triclinic Cs2Bi2O5 (#1)
functional: HSE06 hybrid DFT
theoretical direct band gap: 3.60 eV
theoretical band gap including spin-orbit coupling: 3.35 eV
mass per unit volume: 5.97 g/cm³
decomposition energy (negative if stable): 14 meV per atom

monoclinic CsYP4O12 (#15)
functional: HSE06 hybrid DFT
theoretical direct band gap: 7.64 eV

monoclinic Bi3SbTe6 (#11)
functional: HSE06 hybrid DFT
theoretical direct band gap: 1.01 eV

cubic Al4Bi3As (#215)
functional: HSE06 hybrid DFT
theoretical direct band gap: 0.63 eV

tetragonal Cu2MgGeSe4 (#121)
functional: HSE06 hybrid DFT
theoretical direct band gap: 1.22 eV

monoclinic scandium disilicate (#14)
functional: HSE06 hybrid DFT
theoretical direct band gap: 6.69 eV

beta-strontium orthosilicate
functional: HSE06 hybrid DFT
theoretical direct band gap: 6.35 eV
theoretical band gap including spin-orbit coupling: 6.31 eV
mass per unit volume: 4.51 g/cm³
decomposition energy (negative if stable): -51 meV per atom
expt.: Sr2SiO4 (phase not stated): density 4.5 g/cm³

pyrite-type GeN2 (#205)
functional: HSE06 hybrid DFT
theoretical direct band gap: 4.38 eV

tetragonal Cu2ZnSiTe4 (#82)
functional: HSE06 hybrid DFT
theoretical direct band gap: 1.44 eV
expt.: Cu2ZnSiTe4 (tetragonal, I-42m): band gap 1.47 eV

triclinic Ca6MnAl(BO3)6 (#2)
functional: r2SCAN+U
theoretical direct band gap: 1.42 eV

brookite titania (#61)
functional: r2SCANh
theoretical direct band gap: 3.60 eV
mass per unit volume: 4.16 g/cm³
decomposition energy (negative if stable): 6 meV per atom
expt.: band gap 3.2 eV (brookite), density 4.14 g/cm³ (brookite)

tetragonal Cu2GaAlS4 (#82)
functional: HSE06 hybrid DFT
theoretical direct band gap: 2.61 eV
mass per unit volume: 3.88 g/cm³
decomposition energy (negative if stable): 1 meV per atom